Computed values

compound; space group; functional; bulk elastic modulus [GPa]
hexagonal SnNi2Zr; P63/mmc, no. 194; MACE-MPA-0 (machine-learned potential); 162
Pb3CdS2Se2; R-3m; PET-OMat-S (machine-learned potential); 52